[r²SCAN-D4//ωB97X-D3(BJ)] ion-pair production in the gas phase (e + TiCl(NH₃) → NH₃⁺ + TiCl⁻ + e) (remark: not checked against measurements; a ground state's spin is unsure): thermodynamic energy threshold E_thr at 0 K = 10.18 eV
[RPBE-D3//r²SCAN+rVV10] B₂H₆ on the silanol-free α-quartz SiO₂(0001) surface terminated by Si–O–Si bridges, molecularly adsorbed at 0.70 per nm² (remark: not checked against measurements): electronic adsorption energy ΔE_ads, exothermic negative = -0.27 eV
[rev-vdW-DF2] Ru(0001) with adsorbed HCOOH (remark: this method missed its lab check on binding energies): harmonic Gibbs free energy of adsorption at 10 Pa and 200 °C = 0.37 eV, harmonic Gibbs free energy of adsorption at 10 Pa and 300 °C = 0.61 eV, harmonic Gibbs free energy of adsorption at 10 Pa and 400 °C = 0.85 eV
[r2SCAN] InGaZnO₄ with an amorphous structure, O atom (bonded to 1 In, 1 Ga and 1 Zn; 2.98 Å from the defect) at an O vacancy (charge 0; the missing O was bonded to 2 In and 1 Zn; nearest metals Zn at 1.7 Å, In at 1.8 Å, In at 2.2 Å, Zn at 2.7 Å and Zn at 3.1 Å) (remark: such values missed their lab check; a learned potential made the glass): ¹⁷O quadrupole coupling C_Q (eQV_zz/h) = 5.64 MHz, η (EFG) = 0.73
[r2SCAN] Ga₂O₃ with an amorphous structure, H atom (of a hydroxyl; nearest O at 0.969 and 2.17 Å; its O has Ga at 1.90 Å (which has 5 O), Ga at 2.01 Å (6 O)) at interstitial H (charge +1; as a hydroxyl; nearest metals Ga at 2.3 Å, Ga at 2.6 Å, Ga at 2.7 Å, Ga at 2.8 Å and Ga at 2.9 Å) (remark: such values missed their lab check, which had only other elements; a learned potential made the glass; includes a lasting rearrangement of the glass): C_Q(²H) = 0.284 MHz, η (EFG) = 0.05
[r2SCAN] monoclinic HfO₂ (P2₁/c), substitutional vanadium on the Hf site, global-minimum configuration found for each charge state (remark: not checked against measurements): charge-state transition level (0/+1) referenced to the VBM = 1.33 eV, pressure coefficient of ε(+1/0) − EV = 3 meV/GPa, d(EC − ET)/dp, +1/0 level = 2 meV/GPa
[PBEsol on r²SCAN geometries] substitutional Hf on the Ru site in amorphous Ru₅₀Ta₅₀, avg. over sites (remark: not checked against measurements; a learned potential made the glass; only 2 sites gave a value; sites were chosen for an easy hop of the host's atom): binding energy of the solute–V_Ru pair at neighbouring sites (positive = bound) = 0.36 eV, Em (hop into adjacent Ru vacancy) = 0.21 eV
[LDA on rescaled PBEsol geometries] Mo (Im-3m), [1-10] step on the (110) surface, vicinal model: unreconstructed (7 7 -2), single-height steps, terrace width = 10.9 Å (remark: such dipoles came out smaller than the few measured ones): electric dipole moment of one repeat length of step (positive for work function change ΔΦ < 0) = 0.350 D
[RPBE on rescaled r²SCAN geometries] TiAl (P4/mmm), free-standing 0.69 nm thick (111) film, indices of the four-atom cell, 3 atomic layers (remark: not checked against measurements): energy per atom relative to the bulk crystal at 0 K = 0.458 eV atom⁻¹, surface excess energy based on nominal area at 0 K = 1.55 J m⁻²
[DD-PBE0 on HSE06 geometries] 3C-SiC (F-43m), O on C's site next to a vacancy of C, 3C polytype, charge +1, spin 1/2, about Cs symmetry, nucleus: Si with 3 C at 1.87 to 1.91 Å and 1 Si at 2.63 Å, with the most spin, mean of 2 alike: net unpaired spin inside the atomic Voronoi polyhedron = 0.218 electrons
[r²SCAN with a full core hole] amorphous indium gallium zinc oxide with an atomic ratio of In:Ga:Zn = 10:1:1, O atom (of a hydroxyl; neighbours In at 2.11 Å (which has 6 O), In at 2.13 Å (6 O); H at 0.973 Å; 0.97 Å from the defect) at interstitial H (charge +1; as a hydroxyl; nearest metals In at 2.6 Å, In at 2.6 Å, Ga at 2.7 Å, In at 3.1 Å and Zn at 3.2 Å), 1 eV smearing, energy calibration from the experimental ZnO peak position (remark: not checked against measurements; a learned potential made the glass): X-ray absorption cross-section σ at O K-edge peak 1 of 2 = 1.38 Mb, X-ray absorption cross-section σ at the 2nd of 2 O K-edge peaks = 0.41 Mb
[r²SCAN molecular dynamics] initially bare TiN(100), then modified (N replaced by 2 O: 8.4 per nm²), recoil ejection of O from the surface, individual trajectory of oxygen recoiling perpendicularly outward from the very top of the slab, initial kinetic energy 11.01 eV, 2 O–Ti bonds to the surface, 0 K, 0.71 nm² cell: outward z-displacement of O at time 4.76 fs = 0.54 Å, outward z-displacement of O at time 10.06 fs = 1.07 Å, outward z-displacement of O at time 15.39 fs = 1.51 Å, outward z-displacement of O at time 23.5 fs = 2.04 Å, outward z-displacement of O at time 33.53 fs = 2.57 Å, outward z-displacement of O at time 43.43 fs = 3.00 Å
[PBEsol on r²SCAN+rVV10 geometries] Mn in place of Ti paired with a vacancy of O at the 180° domain wall on (100) in tetragonal PbTiO3, with a and b clamped to SrTiO3, charge 0, defect at (0.5, 0.5, 0.5) and (0.5, 0, 0.5) of the non-polar parent's cell, one defect per 65 Å² of wall, wall moving held flat (remark: not checked against measurements): domain-wall step barrier through the defect, easier direction = 0.112 eV, ΔE‡ of the domain-wall step through the defect, harder direction = 0.113 eV, Ea for domain-wall motion past the defect (overall, easy direction) = 0.733 eV, overall migration barrier of the domain wall past the defect in the harder direction = 0.734 eV, activation energy for motion of an equal area of pristine domain wall = 0.317 eV
[harmonic transition-state theory on r²SCAN+rVV10//rev-vdW-DF2] reaction Rh(acac)(CO)2* → Rh(acac)(CO)* + CO* on Rh(111) precovered with 23.5 B per nm², 1.57 nm² cell, acac: acetylacetonate (remark: the same calculation in rev-vdW-DF2 missed its lab check on clean surfaces' barriers; the surface itself rearranges; the layer has a lower arrangement that the search missed; the search may have missed a lower arrangement of the layer; only an estimate, as no saddle converged; the slab's lower magnetic state isn't used; may be too fast, as any rise to the separated fragments isn't counted): log10(k1/s⁻¹), forward step, T = 200 °C = 1.2, log10(k1/s⁻¹), forward step, T = 300 °C = 3.4, log10(k1/s⁻¹), forward step, T = 400 °C = 4.9
[HSE06] Si-I, In_Si–V_Si pair, total spin moment of 2 μB in the -1 charge state and 1 μB in the -2 charge state (remark: it has rearranged away from the named sites; the spin is unsure): charge-state transition level (-2/-1) referenced to the VBM = 1.12 eV, charge-state transition level (-2/-1) under the CBM = 0.01 eV
[LAK on r²SCAN geometries] amorphous In-Ga-Zn oxide (In:Ga:Zn = 1:4:1), Ga atom (neighbours O at 1.85, 1.85, 1.88 and 1.88 Å; nearest metal Ga at 3.02 Å; 2.41 Å from the defect) at an O vacancy holding two H (charge +1; as two H on metals; the missing O was bonded to 3 Ga and 1 Zn; nearest metals Ga at 1.8 Å, Ga at 2.0 Å, Ga at 2.4 Å, Zn at 2.5 Å and Ga at 3.5 Å) (remark: a learned potential made the glass; the structure isn't a minimum in HSE06; this form is never the stable one in HSE06): site-projected s spin magnetisation (PAW sphere) = -0.001 electrons, p-orbital spin population in the atom's PAW sphere = -0.002 electrons, d-orbital spin population in the atom's PAW sphere = 0.000 electrons